formula	symmetry	case	method	remark	result
individual Zn atom on a free-standing 1H-WS2 membrane with a hole of one W atom and the six S atoms bonded to it	-	where the atom settles on the sheet	r2SCAN+rVV10	this method missed its lab check	normal distance to the central plane of the 2D layer 0.00 Å
Mo-site Ag in free-standing 2H-MoS2 single layer	-	-	dielectric-dependent range-separated hybrid r2SCAN	such values missed their lab check	(0/+) charge transition level above the VBM 0.78 eV; (0/+) charge transition level below the CBM 1.97 eV; (+1/0) charge transition level relative to the vacuum level -5.88 eV; (-/0) charge transition level above the VBM 1.74 eV; (-/0) charge transition level below the CBM 1.01 eV; (0/-1) charge transition level relative to the vacuum level -4.92 eV
beta-trisilicon tetranitride	P6_3/m	Ir_{Si}, spin magnetic moments of 1 and 2 μB in charge states 0 and -1, respectively	HISS + one-dimensional multiphonon theory with HSE06 coupling	the spin is unsure; from an extrapolated curve; other routes probably dominate; such values missed their lab check badly, and real capture can be far faster	hole trapping cross-section at 300 K, direct multiphonon mechanism, trap charge -1 before capture 3e-24 cm²
tetragonal barium metatitanate	P4mm	F_{i}	DD-RSH-CAM	the perfect host is probably unstable at 0 K; the guest may have taken a host atom's site	r_min(F–Ti), charge state q = +2 2.10 Å
OH adsorbed on Si(111), with one H on each top Si atom	-	coverage 0.87 per nm², intact	HSE06-D3//r2SCAN+rVV10	not checked against measurements; a bond of the surface opens	adsorption energy (negative if bound) -2.03 eV
wurtzite aluminium nitride	-	Cl_{i}, in the lowest-energy configuration along its migration path	r²SCAN	not checked against measurements	relaxation volume of the defect with charge +1, electron chemical potential at the VBM 17.0 Å3; relaxation volume ΔV_rel of the +1 charge state, Fermi energy at the conduction band edge 23.8 Å3
rupture of the Si–O linkage of Si(OH)3-OSi(OH)3 (a molecular model of SiO2) on attack by HF together with H3PO4 in water	-	microsolvated by 3 additional H2O, c(preassociated etchant) = 1 mol/L, associative path	LC-ωPBE-D3(BJ)/SMD//B3LYP-D4	this method missed its lab check	Gibbs free energy of association of the separated reactants into the reactant complex at 25 °C 19.9 kJ mol⁻¹; G_rel of the Si–F bond-forming, H-transfer transition state TS1 (25 °C, zero at separated reactants) 61.7 kJ mol⁻¹; ΔG of the first intermediate (adduct) vs. separated reactants at 25 °C 32.5 kJ mol⁻¹; second-intermediate free energy referenced to the free reactants (adduct, 25 °C) 31.3 kJ mol⁻¹; ΔG(separated reactants → Si-O cleavage TS3) at 25 °C 41.9 kJ mol⁻¹; Gibbs energy ΔG of the post-reactive complex relative to the reactants at infinite separation (25 °C) 7.7 kJ mol⁻¹
melt-quenched amorphous InGaZnO4 (quench rate 3 K/ps)	-	O atom (bonded to 1 In, 1 Ga and 1 Zn; to 1 In, 1 Ga and 2 Zn without the defect; 3.59 Å from the defect) at interstitial H (charge -1; as a hydroxyl; nearest metals Ga at 2.4 Å, Zn at 2.6 Å, Ga at 2.6 Å, In at 2.7 Å and In at 2.9 Å)	r²SCAN	such values missed their lab check; a learned potential made the glass; metals trap two of the electrons, and in HSE06 such forms are almost never as stable as charge +1; includes a lasting rearrangement of the glass	¹⁷O quadrupole coupling constant (C_Q) 4.09 MHz; asymmetry η_Q of the quadrupole coupling tensor 0.81